| formula | space group | system | method | remark | log10 of the vacancy-to-host-atom ratio at which half of the argon is trapped at 100 °C | log10 of the vacancy-to-host-atom ratio at which half of the argon is trapped at 400 °C | log10 of the vacancy-to-host-atom ratio at which half of the argon is trapped at 800 °C |
|---|---|---|---|---|---|---|---|
| copper dialuminide (CuAl2) | I4/mcm, No. 140 | V_Al–Ar complex | RPBE on rescaled r2SCAN geometries | not checked against measurements; the small cell strains the interstitial, raising its energy | -32.5 | -18.2 | -11.5 |
| titanium mononitride (TiN) | Fm-3m, No. 225 | V_N–Ar complex | PBEsol on rescaled r2SCAN geometries | not checked against measurements; the small cell strains the interstitial, raising its energy | -84.6 | -46.4 | -28.8 |
| Rh | Fm-3m | Ar trapped at a vacancy | RPBE on rescaled r2SCAN geometries | not checked against measurements; the small cell strains the interstitial, raising its energy | -92.3 | -51.5 | -32.6 |
| molybdenum (Mo) | Im-3m, No. 229 | bound vacancy–argon pair | DFT (r2SCAN) | not checked against measurements | -101.6 | -56.5 | -35.7 |
| NiAl | Pm-3m | Ar trapped at a vacancy of Al | PBEsol on rescaled r2SCAN geometries | not checked against measurements; the small cell strains the interstitial, raising its energy; the lone vacancy reconstructs, with one Ni atom moved from its own site to a site of Al | -69.8 | -38.2 | -23.5 |